crystal & symmetry & functional & result \\
\hline
Ti-Mo-Rh compound Ti$_{5}$Mo$_{2}$Rh & Pbam & r2SCAN meta-GGA & mean Bader charge (Ti) 1.06 e; mean Bader charge (Mo) -1.53 e; mean Bader charge (Rh) -2.21 e \\
cesium strontium manganese iodide (CsSrMn$_{2}$I$_{8}$) & P$\bar{3}$ & r2SCAN+U+rVV10 & calculated whole band gap of the insulating spin 3.91 eV \\
RhPd4Cu5 & P4/mmm & r2SCAN meta-GGA & states at the Fermi level 0.58 per eV per atom \\
nickel cobalt selenide (NiCoSe$_{4}$) & P2/m & r2SCAN+rVV10 & electrons per atom (filled shells, Ni 3d) 8.6; band centre from the Fermi level (filled shells, Ni 3d) -2.63 eV; electrons per atom (filled shells, Co 3d) 7.7; band centre from the Fermi level (filled shells, Co 3d) -1.76 eV; electrons per atom (filled shells, Se 4p) 4.3; band centre from the Fermi level (filled shells, Se 4p) -3.53 eV \\
Cs$_{5}$U$_{2}$S$_{4}$ICl$_{8}$ & Immm & r2SCAN+rVV10 & formation energy -2.02 eV/atom \\
Ba-Rh-In compound BaRhIn & C2/m & r2SCAN meta-GGA & volume 28.5 Å³/atom \\
Ba2Pd2GaAl & Ibam & r2SCAN+rVV10 & permittivity at 633 nm (ε1) -7.2; permittivity at 633 nm (ε2) 15 \\
Rb3Ba2PaO6 & C2/m & r2SCAN meta-GGA & formation energy -2.73 eV/atom \\